{"formula": "Rb3Ag2NiCl8", "sg": "P-3m1, No. 164", "xc": "r²SCAN+U+rVV10", "site moments (Ag) [μB]": -0.12, "site moments (Ni) [μB]": 1.51}
{"formula": "Am6ReO12", "sg": "R-3", "xc": "DFT-r2SCAN", "site moments (Am) [μB]": 5.25, "site moments (Re) [μB]": 0.86}
{"formula": "Cs3InPu2Br9", "sg": "C2/m, No. 12", "xc": "r²SCAN+rVV10", "site moments (Pu) [μB]": 5.15}
{"formula": "RbPbTiCl6", "sg": "P1, No. 1", "xc": "r²SCAN+U+rVV10", "site moments (Ti) [μB]": 0.82}
{"formula": "Na3ReBr2Cl6", "sg": "C2/m, No. 12", "xc": "r²SCAN+rVV10", "site moments (Re) [μB]": 1.28, "site moments (Br) [μB]": -0.03}
{"formula": "Tl3Ce3NpSe8", "sg": "R-3m", "xc": "r²SCAN+rVV10", "site moments (Ce) [μB]": 0.99, "site moments (Np) [μB]": 3.11}
{"formula": "Li6Ru2O7", "sg": "P-1, No. 2", "xc": "DFT-r2SCAN", "site moments (Ru) [μB]": 1.14}
{"formula": "Mg2MnTaO6", "sg": "P1, No. 1", "xc": "r²SCAN+U", "site moments (Mn) [μB]": 3.33}
{"formula": "Co5GaB2", "sg": "Immm, No. 71", "xc": "DFT-r2SCAN", "site moments (Ga) [μB]": -0.03, "site moments (B) [μB]": -0.09}
{"formula": "Y3ScSi2", "sg": "Immm, No. 71", "xc": "DFT-r2SCAN", "site moments (Sc) [μB]": 0.22, "site moments (Si) [μB]": -0.04}
{"formula": "LaMgFe4", "sg": "F-43m, No. 216", "xc": "DFT-r2SCAN", "site moments (La) [μB]": -0.32, "site moments (Mg) [μB]": -0.18, "site moments (Fe) [μB]": 2.68}
{"formula": "cryolite-type sodium hexafluorovanadate(III)", "xc": "r²SCAN+U", "site moments (V) [μB]": 1.54}
{"formula": "Sc3CoZn2", "sg": "P4/mmm", "xc": "DFT-r2SCAN", "site moments (Co) [μB]": 1.40}
{"formula": "axinite-(Fe) (Ca2FeAl2HSi4BO16)", "xc": "r²SCAN+U", "site moments (Fe) [μB]": 3.40}
{"formula": "PdP3O9", "sg": "Cc", "xc": "DFT-r2SCAN", "site moments (Pd) [μB]": 0.61}
{"formula": "K3CmSi2O7", "sg": "P6_3/mmc, No. 194", "xc": "DFT-r2SCAN", "site moments (Cm) [μB]": 6.40}
{"formula": "Rb3GdSi2O7", "sg": "P6_3/mmc, No. 194", "xc": "DFT-r2SCAN", "site moments (Gd) [μB]": 6.87}
{"formula": "Fe3Ni12Pd", "sg": "P4/mmm, No. 123", "xc": "DFT-r2SCAN", "site moments (Pd) [μB]": 0.19}
{"formula": "Sc6ZnSb2", "sg": "P-62m, No. 189", "xc": "DFT-r2SCAN", "site moments (Sb) [μB]": -0.04}
{"formula": "CuZn(SeO3)2", "sg": "P2_1/c, No. 14", "xc": "DFT-r2SCAN", "site moments (Cu) [μB]": 0.68}
{"formula": "Ag3ClF5", "sg": "C2/m, No. 12", "xc": "DFT-r2SCAN", "site moments (Cl) [μB]": -0.09}
{"formula": "C6H10CuN8O6", "sg": "P-1, No. 2", "xc": "r²SCAN+rVV10", "site moments (Cu) [μB]": 0.64}
{"formula": "EuAg2Zn3", "sg": "P6/mmm", "xc": "DFT-r2SCAN", "site moments (Eu) [μB]": 6.82}
{"formula": "CoRh2F11", "sg": "Iba2, No. 45", "xc": "r²SCAN+U+rVV10", "site moments (Co) [μB]": 2.72, "site moments (Rh) [μB]": 0.73}